First-principles data

## aqueous equilibrium [Zr(OH)2(H2O)6]²⁺ + Cl⁻ + H⁺ ⇌ [ZrCl(OH)(H2O)6]²⁺ + H2O
r2SCAN-D4/SMD//B3LYP-D4 with 12 explicit outer waters results
remark: not checked against measurements, and ωB97M-V/SMD's mean absolute error on binding constants is 1.8 log units
log10(K$_{eq}$) at T = 25 °C: -2.5

## solution-phase reaction HF + [SiF$_3$(OH)$_3$]²⁻ → H$_2$O + [SiF$_4$(OH)$_2$]²⁻ (solvent: water)
LC-ωPBE-D3(BJ)/SMD//B3LYP-D4 with no outer waters results
remark: not checked against measurements, and ωB97M-V/SMD's mean absolute error on binding constants is 8.1 log units
log10(K$_{eq}$) at T = 25 °C: 12.2

## reaction of [MoO$_3$(C$_2$H$_4$NO$_2$)(H$_2$O)]⁻ with C$_2$H$_5$NO$_2$ in water to give [MoO$_3$(C$_2$H$_4$NO$_2$)(C$_2$H$_5$NO$_2$)]⁻ and H$_2$O, ligand, in any protonation state: glycinate
PBE0-D3(BJ)/SMD//B3LYP-D4 with no outer waters results
remark: not checked against measurements, and ωB97M-V/SMD's mean absolute error on binding constants is 8.1 log units
log10(K$_{eq}$) at T = 25 °C: 1.5

## aqueous equilibrium [TiO(H2O)5]²⁺ + NO3⁻ + H⁺ ⇌ [Ti(NO3)(OH)(H2O)4]²⁺ + H2O, ligand, in any protonation state: nitrate
LC-ωPBE-D3(BJ)/SMD//B3LYP-D4 with no outer waters and a literature proton hydration energy results
remark: not checked against measurements, and ωB97M-V/SMD's mean absolute error on binding constants is 8.1 log units
log10(K$_{eq}$) at T = 25 °C: -8.0

## aqueous equilibrium [B(OH)4]⁻ + C3H4O4 ⇌ [B(C3H2O4)(OH)2]⁻ + 2 H2O, ligand, in any protonation state: malonate
ωB97M-V/SMD//B3LYP-D4 with 12 explicit outer waters results
remark: not checked against measurements, and ωB97M-V/SMD's mean absolute error on binding constants is 1.8 log units
log10(K$_{eq}$) at T = 25 °C: 7.6
Δ$_r$G° at 25 °C: -43.4 kJ/mol

## aqueous equilibrium [Ge(OH)5]⁻ + H3PO4 ⇌ [Ge(HPO4)(OH)3]⁻ + 2 H2O, ligand, in any protonation state: phosphate
ωB97M-V/SMD//B3LYP-D4 with 12 explicit outer waters plus a DLPNO-CCSD(T) correction found without them results
remark: not checked against measurements, and ωB97M-V/SMD's mean absolute error on binding constants is 1.8 log units
log10(K$_{eq}$) at T = 25 °C: 6.6

## conversion of [Si(OH)$_4$] to [SiF(OH)$_3$] in water with uptake of HF and release of H$_2$O
LC-ωPBE-D3(BJ)/SMD//B3LYP-D4 with no outer waters results
remark: not checked against measurements, and ωB97M-V/SMD's mean absolute error on binding constants is 8.1 log units
log10(K$_{eq}$) at T = 25 °C: 6.3

## aqueous conversion of [WO$_2$(OH)$_2$(H$_2$O)$_2$] and C$_6$H$_6$O$_2$ into [WO(C$_6$H$_4$O$_2$)(OH)$_2$(H$_2$O)] with elimination of 2 H$_2$O, ligand, in any protonation state: catecholate
ωB97M-V/C-PCM//B3LYP-D4 with no outer waters results
remark: not checked against measurements, and ωB97M-V/SMD's mean absolute error on binding constants is 8.1 log units
log10(K$_{eq}$) at T = 25 °C: 4.2

## conversion of [WOF$_3$(OH)(H$_2$O)] to [WOF$_4$(H$_2$O)] in water with uptake of HF and release of H$_2$O
PBE0-D3(BJ)/SMD//B3LYP-D4 with no outer waters results
remark: not checked against measurements, and ωB97M-V/SMD's mean absolute error on binding constants is 8.1 log units
log10(K$_{eq}$) at T = 25 °C: 1.4

## aqueous conversion of [Ti(C$_2$H$_4$NO$_2$)(OH)$_3$(H$_2$O)] and C$_2$H$_5$NO$_2$ into [Ti(C$_2$H$_4$NO$_2$)$_2$(OH)$_2$] with elimination of 2 H$_2$O, ligand, in any protonation state: glycinate
PBE0-D3(BJ)/SMD//B3LYP-D4 with 12 explicit outer waters results
remark: not checked against measurements, and ωB97M-V/SMD's mean absolute error on binding constants is 1.8 log units
log10(K$_{eq}$) at T = 25 °C: -1.1

## conversion of [TaO(OH)$_3$(H$_2$O)$_2$] to [Ta(NO$_2$)(OH)$_4$(H$_2$O)] in water with uptake of HNO$_2$ and release of H$_2$O, ligand, in any protonation state: nitrite
LC-ωPBE-D3(BJ)/SMD//B3LYP-D4 with no outer waters results
remark: not checked against measurements, and ωB97M-V/SMD's mean absolute error on binding constants is 8.1 log units
log10(K$_{eq}$) at T = 25 °C: 5.0

## 1:1 complex formation in water (MoO$_2$(OH)$_2$(H$_2$O) + C$_2$H$_4$O$_2$ ⇄ MoO$_2$(C$_2$H$_3$O$_2$)(OH)(H$_2$O)$_2$), ligand, in any protonation state: acetate
ωB97M-V/SMD//B3LYP-D4 with 12 explicit outer waters plus a DLPNO-CCSD(T) correction found without them results
remark: not checked against measurements, and ωB97M-V/SMD's mean absolute error on binding constants is 1.8 log units
log10(K$_{eq}$) at T = 25 °C: 5.0

## aqueous equilibrium [TeCl(OH)3(H2O)2] + Cl⁻ + H⁺ ⇌ [TeCl2(OH)2(H2O)] + 2 H2O
r2SCAN-D4/SMD//B3LYP-D4 with 12 explicit outer waters results
remark: not checked against measurements, and ωB97M-V/SMD's mean absolute error on binding constants is 1.8 log units
log10(K$_{eq}$) at T = 25 °C: -3.6

## the aqueous equilibrium [Ge(OH)5]⁻ + C3H4O4 ⇌ [Ge(C3H2O4)(OH)3(H2O)]⁻ + H2O, ligand, in any protonation state: malonate
ωB97M-V/SMD//B3LYP-D4 with 12 explicit outer waters plus a DLPNO-CCSD(T) correction found without them results
remark: not checked against measurements, and ωB97M-V/SMD's mean absolute error on binding constants is 1.8 log units
log10(K$_{eq}$) at T = 25 °C: 4.6

## aqueous equilibrium [SiF4(OH)]⁻ + HF ⇌ [SiF5(H2O)]⁻
r2SCAN-D4/SMD//B3LYP-D4 with no outer waters results
remark: not checked against measurements, and ωB97M-V/SMD's mean absolute error on binding constants is 8.1 log units
log10(K$_{eq}$) at T = 25 °C: 5.0

## aqueous equilibrium [TaO(OH)4(H2O)]⁻ + C2H5NO2 ⇌ [TaO(C2H4NO2)(OH)3]⁻ + 2 H2O, ligand, in any protonation state: glycinate
LC-ωPBE-D3(BJ)/SMD//B3LYP-D4 with no outer waters results
remark: not checked against measurements, and ωB97M-V/SMD's mean absolute error on binding constants is 8.1 log units
log10(K$_{eq}$) at T = 25 °C: 7.4